1. AlZnPd2Sc4 in No. 166: r²SCAN field gradient Vzz (Pd) 0.20 ×10²¹ V/m², field gradient's asymmetry (Pd) 0.00, quadrupole coupling size (Pd) 3.14 MHz, highest NQR line (Pd) 0.943 MHz, field gradient Vzz (Zn) 0.97 ×10²¹ V/m², field gradient's asymmetry (Zn) 0.00
2. Cr4MoHf in No. 216: r²SCAN field gradient Vzz (Hf) 0.00 ×10²¹ V/m², field gradient Vzz (Mo) 0.00 ×10²¹ V/m², field gradient Vzz (Cr) -2.37 ×10²¹ V/m², field gradient's asymmetry (Cr) 0.00, quadrupole coupling size (Cr) 8.58 MHz, highest NQR line (Cr) 4.29 MHz
3. MnTlKBr4 in No. 11: r2SCAN+U+rVV10 field gradient Vzz (Mn) 1.39 ×10²¹ V/m², field gradient's asymmetry (Mn) 0.46, quadrupole coupling size (Mn) 11.1 MHz, highest NQR line (Mn) 3.21 MHz
4. Na3YSb2Te6 in C2/m: r2SCAN+rVV10 field gradient Vzz (Y) 0.90 ×10²¹ V/m², field gradient's asymmetry (Y) 0.36, field gradient Vzz (Sb) -0.69 ×10²¹ V/m², field gradient's asymmetry (Sb) 0.03, quadrupole coupling size (Sb) 9.05 MHz, highest NQR line (Sb) 2.71 MHz
5. Y4CBi2 in No. 139: r2SCAN+rVV10 field gradient Vzz (C) 0.60 ×10²¹ V/m², field gradient's asymmetry (C) 0.00, field gradient Vzz (Bi) -16.4 ×10²¹ V/m², field gradient's asymmetry (Bi) 0.00, quadrupole coupling size (Bi) 167 MHz, highest NQR line (Bi) 27.9 MHz
6. AlCs2Te3O12 in No. 166: r²SCAN field gradient Vzz (Cs) 1.21 ×10²¹ V/m², field gradient's asymmetry (Cs) 0.00, quadrupole coupling size (Cs) 0.100 MHz, highest NQR line (Cs) 0.021 MHz, field gradient Vzz (Al) -0.36 ×10²¹ V/m², field gradient's asymmetry (Al) 0.00
7. h-MgO: r²SCAN field gradient Vzz (Mg) -0.047 ×10²¹ V/m², field gradient's asymmetry (Mg) 0.00, quadrupole coupling size (Mg) 0.226 MHz, highest NQR line (Mg) 0.068 MHz, field gradient Vzz (O) -0.72 ×10²¹ V/m², field gradient's asymmetry (O) 0.00
8. UKCsS3 in No. 15: r2SCAN+rVV10 field gradient Vzz (Cs) -3.60 ×10²¹ V/m², field gradient's asymmetry (Cs) 0.71, quadrupole coupling size (Cs) 0.298 MHz, highest NQR line (Cs) 0.061 MHz, field gradient Vzz (K) 1.64 ×10²¹ V/m², field gradient's asymmetry (K) 0.53